Calculations on La2AsN in P4/mmm with MACE-MPA-0 (machine-learned potential) yield a volume per atom of 24.5 Å³ per atom.